Calculated properties

r2SCAN+rVV10 run on (01-13)-oriented SnGeSb2Te2 surface (P3m1) finished: surface formation energy = 0.4 J/m2
r2SCAN+rVV10 run on (1 1 0)-oriented NF3 surface (P213) (remark: perhaps lowered by a distortion) finished: surface formation energy = 0.1 J/m2
r2SCAN meta-GGA run on niobium iridium silicide (Nb6IrSi) (P-4m2), (0 0 1) slab finished: surface formation energy = 2.4 J/m2
r2SCAN meta-GGA run on Hf-Zr-Cu-Au compound Hf2Zr2CuAu (P4/mmm), (0 0 1) slab finished: surface formation energy = 1.6 J/m2
r2SCAN meta-GGA run on (0 0 1)-oriented perovskite SmScO3 surface finished: surface formation energy = 1.5 J/m2
r2SCAN meta-GGA run on FeF4 (I41md), (101) surface (remark: may be polar) finished: surface formation energy = 0.3 J/m2
r2SCAN meta-GGA run on Mg-Rh-In compound MgRhIn2 (Fm-3m), (3 1 1) slab finished: surface formation energy = 0.3 J/m2
r2SCAN meta-GGA run on Pb3Sb4O9 (R3), (10-11) surface (remark: may be polar) finished: surface formation energy = 0.4 J/m2
r2SCAN meta-GGA run on lanthanum tin oxide (La5Sn2O12) (C2/m), (1 1 1) slab finished: surface formation energy = 0.9 J/m2
r2SCAN+rVV10 run on (1 2 0)-oriented MgGa2SiAs4 surface (Pmn21) finished: surface formation energy = 0.8 J/m2
r2SCAN meta-GGA run on lithium bromide (LiBr) (P63/mmc), (10-11) slab finished: surface formation energy = 0.2 J/m2
r2SCAN+rVV10 run on K4Pd2PoSe2S (Pmm2), (011) surface finished: surface formation energy = 0.4 J/m2